Simulation summary

[LAK ΔSCF on r²SCAN geometries] InGaZnO4 with an amorphous structure, Ga atom (neighbours O at 1.82, 1.83 and 1.85 Å; H at 1.63 Å; nearest metal Zn at 2.70 Å; 1.63 Å from the defect) at an O vacancy holding two H (charge +2; as one H on metal and a hydroxyl; the missing O was bonded to 1 In, 1 Ga and 1 Zn; nearest metals Zn at 1.9 Å, Ga at 2.0 Å, In at 2.5 Å, Ga at 2.7 Å and Ga at 3.1 Å) (remark: not checked against measurements; a learned potential made the glass; without the cell's charged background, about 0.2 eV higher per unit of positive charge): ΔEB(Ga 2p) with respect to the pristine-film Ga average = 0.16 eV
[HSE06 ΔSCF on r²SCAN geometries] β-Ga2O3, Zr incorporated on the Ga sublattice, charge +1, on the Ga site with 6 O at 1.94 to 2.07 Å, atom: Ga with 4 O at 1.82 to 1.86 Å, 3.3 Å from the defect (remark: such values missed their lab check, which had only other elements): Ga 2p core-level shift relative to the same site in the perfect crystal = 0.49 eV, Ga 2p core-level binding energy shift relative to the average over Ga sites in the perfect crystal = 0.53 eV
[HSE06 ΔSCF on r²SCAN geometries] amorphous In-Ga-Zn-O (In:Ga:Zn = 4:2:3), Ga atom (with a share of the trapped electrons; neighbours O at 1.88, 1.89 and 1.95 Å; nearest metal Ga at 2.77 Å; 1.53 Å from the defect) at an O vacancy (charge 0; the missing O was bonded to 2 In and 2 Ga; nearest metals Ga at 1.5 Å, Ga at 1.9 Å, In at 2.4 Å, In at 2.5 Å and Zn at 3.5 Å) (remark: not checked against measurements; a learned potential made the glass; it may ionize in a larger cell): ΔEB(Ga 2p) with respect to the pristine-film Ga average = -0.65 eV